Computed values

HSE06+rVV10 on r2SCAN+rVV10 geometries gives one Bi atom on free-standing monolayer h-BN with a four-atom hole (one B and its three neighbours) (where it lands, in a periodic sheet of 68 atoms) a highest occupied level relative to vacuum on the atom side of -4.92 eV and a lowest unoccupied molecular orbital (LUMO) energy with respect to the vacuum on the atom's side of the sheet of -3.16 eV.

RPBE//rev-vdW-DF2 gives the bond scission of adsorbed HN(CH3)2 that gives N(CH3)2* and H* on iridium (111) a transition-state energy relative to the adsorbed reactant of 1.18 eV and an energy of the activated complex relative to the reactant in the gas phase of 0.64 eV.

ωB97M-V//r2SCAN+rVV10 gives SiCl4 on clean Si(100)-p(2×2) with buckled dimers (coverage 0.85 per nm², reacted: split into SiCl3 (on Si) and Cl (on Si), 1 Si-Cl bond opened) (remark: the same calculation in r2SCAN+rVV10 missed its lab check; other products may be lower) a reactive adsorption energy relative to the gas-phase molecule (negative = exothermic) of -2.75 eV.

LDA on r2SCAN+rVV10 geometries gives an isolated slab with 3 metal-atom layers built from bulk ferroelectric Pca21 Hf0.5Zr0.5O2 in the (111) orientation (P ∥ c, alternating Hf/Zr planes, 4 H2O(ads)/45 Å² on each face) (remark: not checked against measurements; some molecules are loosely bound and turn easily; sensitive to the arrangement of H) a difference in vacuum energy level, positively poled face minus negatively poled face of -2.29 eV.

HSE06 on r2SCAN geometries gives a Zn atom (bonded to 4 O; 3.66 Å from the defect) at an O vacancy (charge 0; the missing O was bonded to 2 Ga and 1 Zn; nearest metals In at 2.1 Å, Zn at 2.1 Å, Ga at 2.2 Å, Ga at 2.9 Å and In at 3.2 Å) in InGaZnO4 in the amorphous state (remark: such values missed their lab check; a learned potential made the glass) a zinc-67 quadrupolar coupling C_Q of 20.1 MHz.

PBEsol on HSE06 geometries predicts that an O vacancy (charge 0; 5.7 Å into the orthorhombic Hf0.5Zr0.5O2 from the interface; nearest its centre are Hf at 2.0 Å, Zr at 2.1 Å and Hf at 2.1 Å) in a stack of orthorhombic Hf0.5Zr0.5O2(100) slab supported on non-crystalline SiO2 (remark: atoms' shifts narrowly missed their lab check; one small model of the interface; the alloy is an ordered stand-in) has a defect-induced initial-state O 1s binding-energy shift averaged over 2 atoms 2.8 Å from the defect center (lower-valued of 2 site types at that distance) of 0.03 eV, a defect-induced O 1s core-level binding energy shift (initial-state approximation, single atom at 2.8 Å from the defect centre, higher-valued of 2 groups there) of 0.10 eV, a defect-induced ΔE_B(O 1s) (initial state, averaged over 2 atoms 2.9 Å from the defect center) of 0.05 eV, an initial-state O 1s binding energy shift due to the defect, for a single atom 3.0 Å from the defect centre of 0.02 eV, an initial-state Zr 3d binding energy shift due to the defect, for a single atom 3.0 Å from the defect centre of -0.15 eV and an initial-state O 1s binding energy shift due to the defect, for a single atom 3.2 Å from the defect centre of -0.01 eV.

DFT-PBEsol gives a random distribution of aluminum vacancies in Os-Al compound OsAl in Pm-3m, No. 221 (concentration 12% on the aluminum sublattice, 6.1 per 100 sites overall) a d_min(Al–Al) of 2.66 Å, a d_min(Al–Os) of 2.45 Å and a d_min(Os–Os) of 2.33 Å.

rev-vdW-DF2 predicts that TiCl3* on Si-terminated C54-TiSi2(111) precovered with 13.2 Si*/nm² (supercell area of 1.36 nm²) (remark: the search may have missed a lower arrangement of the layer) has a net atoms-in-molecules (AIM) charge of the adsorbate of 0.04 e, a Δφ on adsorption of 0.54 eV and a highest harmonic wavenumber of the adsorbate of 427 cm⁻¹.

harmonic transition-state theory on rev-vdW-DF2 gives the reaction SiH2N(C(CH3)(NCH(CH3)2))(CH(CH3)2)* → iPr-amd* + SiH2* on Co/Si-terminated CoSi2(110) (iPr-amd: N,N'-diisopropylacetamidinate) (remark: this method missed its lab check on barriers; the barrier may be too low, as DFT didn't follow the whole path) a log10 of the forward rate coefficient in s⁻¹ at 200 °C of 7.8, a log10 of the forward rate coefficient in s⁻¹ at 300 °C of 8.7, a log10 of the forward rate coefficient in s⁻¹ at 400 °C of 9.4 and a log10 of the reverse reaction rate per site in s⁻¹ at unit coverages and 300 °C of 5.7.

ωB97X-D3(BJ) predicts that gaseous SiH2F⁺ (singlet, cation of: fluorosilyl radical) has a Si–H interatomic distance (central atom to ligand) of 1.464 Å, a d(Si–F) of 1.541 Å, a F–Si–H angle of 116 ° and a hydrogen–silicon–hydrogen angle of 128 °.

RPBE//rev-vdW-DF2 predicts that dissociation of adsorbed SiH2F2 into adsorbed SiH2F and an adsorbed F atom on Si-terminated MnP-type RhSi(011) (axes b < a < c) (remark: not checked against measurements) has a ΔE_rxn (species adsorbed separately) of -0.90 eV.

r2SCAN+rVV10 predicts that one NH3 molecule in organosilicate glass (SiCOH) with CH3/Si = 1/3 (Si30C10O55H30 model) (static, min.-energy site, 1 cell, d(center–nearest atom) = 2.68 Å in pristine glass, min. contact d(H···H) = 2.51 Å) (remark: the glass is a bond-switching model) has a harmonic vibrational frequency of the guest's 7th highest mode with the glass atoms frozen of 290 cm⁻¹, a harmonic vibrational frequency of the guest's 8th highest mode with the glass atoms frozen of 230 cm⁻¹, a harmonic vibrational frequency of the guest's 9th highest mode with the glass atoms frozen of 170 cm⁻¹, a harmonic vibrational frequency of the guest's 10th highest mode with the glass atoms frozen of 130 cm⁻¹, a harmonic vibrational frequency of the guest's 11th highest mode with the glass atoms frozen of 100 cm⁻¹ and a harmonic vibrational frequency of the guest's 12th highest mode with the glass atoms frozen of 70 cm⁻¹.

r2SCAN-D4//PBE0-D3(BJ) predicts that the gas-phase reaction NiCp(NO) → Ni(NO) + Cp (remark: not checked against measurements; the program warned about an electronic state) has a molar reaction enthalpy at 298 K of 446.9 kJ/mol.

HSE06 on r2SCAN geometries gives a Zn atom (bonded to 4 O; 3.96 Å from the defect) at interstitial H (charge -1; as H on metal; nearest metals Zn at 1.7 Å, In at 1.8 Å, Zn at 2.6 Å, Zn at 3.1 Å and Ga at 3.2 Å) in amorphous 5:1:3 indium-gallium-zinc oxide (remark: such values missed their lab check; a learned potential made the glass; usually not the lowest form at this charge) a zinc-67 quadrupolar coupling C_Q of 44.3 MHz.

DFT (r2SCAN) predicts that polar orthorhombic (Pca21) ZrO2 with Ba on 3.12% of the cation sites and compensating vacancies on 1.56% of the O sites ((001) film at -3% biaxial strain, one quasi-random Zr31BaO63 cell, single domain, axis 1 the long one and 3 along the polarization as counted from fluorite) (remark: not checked against measurements) has a second-order elastic constant C11 of 433 GPa, a second-order elastic constant C22 of 349 GPa, a second-order elastic constant C33 of 387 GPa, a second-order elastic constant C23 of 144 GPa, a second-order elastic constant C13 of 133 GPa and a second-order elastic constant C12 of 194 GPa.

rev-vdW-DF2 predicts that the conversion of adsorbed CH3CH(CH)NC(CH3)O and adsorbed oxygen into adsorbed CH3CH(C)NC(CH3)O and adsorbed OH on Co(0001) has a d_TS(C-H), breaking bond of 2.35 Å, a TS H···O distance (bond formation) of 1.40 Å, an absolute value of the transition-state imaginary frequency, frozen slab of 1103 cm⁻¹, a Bader charge on the adsorbate in the transition state (net) of -1.72 e and a ZPE(TS) − ZPE(reactant state) of -0.12 eV.

transition-state theory on rev-vdW-DF2//r2SCAN+rVV10 (no better than guessing on published processes) predicts that the initial uptake of tetrakis(dimethylamido)molybdenum after the inhibitor (dimethylamino)trimethylsilane (100 Pa; a layer with a one-molecule gap in each cell wherever it stays) on clean W(110) vs. a-Si3N4 bearing 4.3 NH2/nm² and 4.3 NH/nm² (precursor supplied at 10 Pa) (remark: this method missed its lab check on sticking probabilities; first steps on ideal surfaces, not a film's selectivity; one patch of a glass that a learned potential made; the reference surface relaxed to a lower form; the slab has a lower form; this approach missed its lab check on selectivity; uptake on W(110) may be too high) has a log10[uptake rate on W(110) / uptake rate on Si3N4] at 150 °C of 7.3 and a log10[uptake rate on W(110) / uptake rate on Si3N4] at 250 °C of 7.2.

ωB97M-V//r2SCAN+rVV10 predicts that the etch step (*O)2SiF2 + HF(g) + H2O(g) → (*O)SiF3 + *OH + H2O(g) (HF breaking the Si-O back bond, with H2O as the proton's relay) on OH-covered SiO2 (0001) surface (α-quartz model) with 9.7 silanediol-type hydroxyls per nm², counted as OH (1.44 nm² supercell) (remark: not checked against measurements) has a total adsorption energy of both molecules before reaction, negative if bound of -1.20 eV, an energy of the separated products relative to the separated reactants of -0.02 eV, an overall reaction energy at the most favorable site found, separated reactants to separated products of -0.37 eV and a reaction energy from the separated reactants to the adsorbed products, before desorption of -0.58 eV.

HSE06 on r2SCAN geometries gives an O atom (bonded to 3 In and 1 Zn; 3.68 Å from the defect) at interstitial H (charge -1; as a hydroxyl; nearest metals In at 2.6 Å, In at 2.6 Å, Zn at 2.7 Å, In at 2.7 Å and Zn at 2.7 Å) in a-InZnO (In:Zn = 1:1) (remark: such values missed their lab check; a learned potential made the glass; the structure isn't a minimum in HSE06; it may ionize in a larger cell; metals trap two of the electrons, and in HSE06 such forms are almost never as stable as charge +1; includes a lasting rearrangement of the glass) a NQCC C_Q for ¹⁷O of 2.68 MHz.

r2SCAN-D4/SMD//B3LYP-D4 with no outer waters predicts that the reaction [Si(OH)4] + C2H6O2 ⇌ [Si(C2H5O2)(OH)3] + H2O in aqueous solution (ligand, in any protonation state: ethylene glycol) (remark: not checked against measurements, and ωB97M-V/SMD's mean absolute error on binding constants is 8.1 log units) has a log K value for the reaction at 25 °C of -1.7.

HSE06 at r2SCAN's lattice predicts that the Mg(Zn)-H(i) associate in zincite (ZnO) (charge +1, Cs symmetry, local vibrational mode: the 2nd highest of 7 found about its light atoms, a bend or wag of H across its bond to O) has a vibrational frequency in the harmonic approximation of 679 cm⁻¹.

DFT (r2SCAN) gives a Zn atom (with a share of the trapped electrons; neighbours O at 1.95 and 2.09 Å; nearest metal Ga at 2.49 Å; 1.45 Å from the defect) at an O vacancy (charge 0; the missing O was bonded to 1 Ga and 2 Zn; nearest metals Zn at 1.4 Å, Ga at 1.5 Å, Zn at 2.2 Å, Ga at 3.2 Å and Ga at 3.5 Å) in a-GaZnO (Ga:Zn = 1:2) (remark: such values missed their lab check; a learned potential made the glass) a zinc-67 quadrupolar coupling C_Q of 37.7 MHz and a quadrupolar asymmetry of 0.62.

HSE06 (partly with r2SCAN force constants) + T-matrix and Boltzmann transport predicts that the point defect Sb(B) in c-BN (net charge +1, 1 unpaired e⁻, 1E20 defects/cc, temperature 300 K, relaxation-time approx., free-carrier scattering omitted) (remark: the same calculation in r2SCAN missed its lab check on dopants that give free carriers; the defect's scattering is probably a little low; leaves out scattering by the defect's spin or reorientation; from a small supercell, whose images affect the defect strongly) has a 50% accumulation frequency of the lattice thermal conductivity of 12 THz and a Λ_ph at 50% cumulative κ_ph of 77 nm.

ωB97M-V//ωB97X-D3(BJ) gives gaseous InCl2(NEt2) (name: dichloro(diethylamido)indium) (remark: not checked against measurements; the ion is at best metastable) an ionization energy (adiabatic) of 7.74 eV.

r2SCAN+rVV10 predicts that a full inhibitor layer of 2,2,6,6-tetramethyl-3,5-heptanedione (enol) (bound by Hthd → C11H19O2* + ½ H2) on clean (110) surface of tungsten (A = 1.48 nm², θ = 1.3 molecules nm⁻²) (remark: this form may be reached only by further steps) has an average carbon–tungsten distance for the bonds that attach the adsorbate to the surface of 2.31 Å, an average oxygen–tungsten distance for the bonds that attach the adsorbate to the surface of 2.14 Å, a mean q_B of the largest adsorbed fragment of each molecule of -2.05 e and a change in surface dipole moment per simulation cell from the uninhibited surface (positive when its positive end faces outward) of 1.28 e Å.

B3LYP-D4/C-PCM with no outer waters gives [RuF(OH)4(H2O)]²⁻ dissolved in water (S = 1/2 state in an octahedral environment) an O–H distance for the bond involving the most positive hydrogen atom of 0.972 Å, a ZPE of 202.9 kJ/mol and a co-ordination number of the ruthenium centre of 6.

PBEsol on r2SCAN+rVV10 geometries predicts that a ferroelectric Pca2_1 Hf0.5Zr0.5O2(001) film sandwiched between Ti-terminated TiN(111) electrodes under short-circuit conditions (8 cation planes thick, ordered alloy, rock-salt TiN strained to fit the film, abrupt single-domain model, polarization counted from cubic fluorite, with 1/2 O removed for each outermost cation at its top interface, polarized toward the top interface) (remark: not checked against measurements; the film became distorted at an interface; the reference film became distorted at an interface; includes any change in the interface's reconstruction) has a formation energy of the O-deficient interface from the stoichiometric one, referenced to O2 at 0 K without correction of 5.28 eV per O removed.

rev-vdW-DF2 predicts that the reaction Mo(CH2CHCH2)(CO)* → Mo(CO)* + CH2CHCH2* on Mo(111) (remark: the saddle has no imaginary mode on a rigid slab; DFT didn't follow the whole path) has a d_TS(Mo-C), breaking bond of 3.42 Å, a Bader charge on the adsorbate in the transition state (net) of -1.75 e and a ZPE(TS) − ZPE(reactant state) of -0.06 eV.

PBE0-D3(BJ)/SMD//B3LYP-D4 gives Si-N hydrolysis in SiF3-NHSiH3 (SiN cluster model, aqueous, F⁻-assisted) (3 extra explicit H2O, [etchant] = 1 M, associative pathway) (remark: this method missed its lab check; the change with temperature is unreliable; another path, with a much lower barrier, may be taken instead; ωB97M-V's Si-N barriers are far below those from measured etch rates) a log10(k_Eyring/s⁻¹) per bond at 80 °C with 1 mol/L etchant of 2.9.

r2SCAN on HSE06 geometries gives Cu on In's site in bixbyite In2O3 in Ia-3 (charge 0, spin 1, on the In site with 6 O at a mean 2.18 Å, about S6 symmetry, nucleus: In with 6 O at 2.14 to 2.23 Å, 6.36 Å from the atom with the most spin, mean of 6 alike) (remark: the isotropic part lacks core polarization) a Fermi contact hyperfine parameter a of ¹¹⁵In of -1.69 MHz and a b(¹¹⁵In) (A∥ = a + 2b) of 0.06 MHz.

DD-r2SCAN predicts that the point defect H(i) in sinoite (Si2N2O) (total spin moment of 0 μB in the +1 charge state and 1 μB in the 0 charge state) (remark: a lower electronic state was found; one charge is never the lowest (negative U); one vibration describes it poorly; such values missed their lab check) has a Huang–Rhys factor in charge state +1, starting from the geometry of charge state 0 of 16, a ħω_eff, charge state q = +1, along the +1/0 configuration coordinate of 352 meV and a ħω_eff, charge state q = 0, along the +1/0 configuration coordinate of 62 meV.

ωB97X-D3(BJ) predicts that the saddle point for the gas-phase Al(CH3)2Cl + Si2H6 → AlH(CH3)2 + SiH3SiH2Cl ligand-exchange reaction (on the S = 0 spin surface) has an imaginary frequency magnitude of 215 cm⁻¹, a length of the extra aluminum-silicon bond connecting the two reaction partners of 2.93 Å, a Mayer bond order (MBO) of the additional Al–Si bond linking the reactants of 0.15 and a sum of Hirshfeld charges on the atoms of the first reactant of 0.04 e.